DFT results

InGaZnO4 (amorphous, quench rate = 270 K/ps), In atom (bonded to 6 O; 2.37 Å from the defect) at an O vacancy (charge 0; the missing O was bonded to 1 In, 1 Ga and 2 Zn; nearest metals Zn at 1.7 Å, Zn at 1.7 Å, Ga at 1.7 Å, In at 2.4 Å and In at 3.4 Å) by HSE06 on r2SCAN geometries (remark: such values missed their lab check, which had only other elements; a learned potential made the glass; includes a lasting rearrangement of the glass) => ¹¹⁵In NQCC (C_Q) -268 MHz